{"formula": "WC", "sg": "P-6m2", "case": "WC-type structure, in compression along [10-10], other stresses relaxed", "xc": "RPBE", "true compressive stress at 12% compression [GPa]": 84.0, "true compressive stress at 14% compression [GPa]": 95.7, "true compressive stress at 14.8% compression [GPa]": 98.3, "true compressive stress at 15.6% compression [GPa]": 100.2}
{"formula": "ruthenium metal (Ru)", "sg": "Fm-3m, #225", "case": "under uniaxial compression along [110], all other stress components relaxed", "xc": "RPBE", "true compressive stress at 0.8% compression [GPa]": 3.77, "true compressive stress at 2% compression [GPa]": 9.92, "true compressive stress at 4% compression [GPa]": 21.5, "true compressive stress at 6% compression [GPa]": 35.3}
{"formula": "tantalum trialuminide (TaAl3)", "sg": "I4/mmm, #139", "case": "D0₂₂ structure, uniaxial compression along [110], other stresses relaxed", "xc": "PBEsol", "true compressive stress at 12% compression [GPa]": 63.8}
{"formula": "GaSb", "sg": "F-43m", "case": "in compression along [100], other stresses relaxed", "xc": "PBEsol", "true compressive stress at 0.8% compression [GPa]": 0.46, "true compressive stress at 2% compression [GPa]": 1.12, "true compressive stress at 4% compression [GPa]": 2.15, "true compressive stress at 6% compression [GPa]": 3.07, "true compressive stress at 8% compression [GPa]": 3.81, "true compressive stress at 10% compression [GPa]": 4.36}